DFT results

1. HgZn2In (space group F-43m, cubic): PBE volume 21.8 A^3/atom
2. Sr2AlNbO6 (space group P4/mmm): PBEsol volume 11.8 A^3/atom
3. Cd4TeSeS2 (space group Cm, monoclinic): PBEsol volume 27.9 A^3/atom
4. TiW (space group Cmmm, orthorhombic): PET-MAD-S 1.6 (machine-learned potential) volume 16.1 A^3/atom